Calculated properties

[r2SCAN+rVV10] WCl6 adsorbed on hydroxylated α-Al2O3(0001), with 15.3 bridging OH per nm², coverage 0.73 per nm², intact (remark: the gap nearly closes, so it's sensitive to the cell and method): smallest interatomic distance between non-bonded adsorbate Cl and surface H atoms = 2.62 Å, largest Δr(W–Cl) upon adsorption = 0.013 Å
[r2SCAN+rVV10] SiMe3Cl adsorbed on Si(111), with one H on each top Si atom, associative (non-dissociative) adsorption at 0.87 nm⁻²: smallest interatomic distance between non-bonded adsorbate Cl and surface H atoms = 3.10 Å